Formula & Space group & Theory & Result \\
\hline
Ag$_{2}$Se$_{3}$ & R$\bar{3}$m, #166 & r2SCAN+D3(BJ)-ATM+SOC & average DOS within approximately ±0.2 eV of the Fermi level 0.468 states/eV per atom \\
D019 Fe$_{3}$Ga & - & DFT (PBEsol) & cell parameter a 5.094 Å; c-axis length 4.113 Å; ρ$_{calc}$ 8.526 g/cm3; average distance from each atom to its closest neighbor 2.469 Å; shortest Fe–neighbor distance in the first coordination shell 2.443 Å; maximum distance from Fe to its first-shell neighbors 2.651 Å \\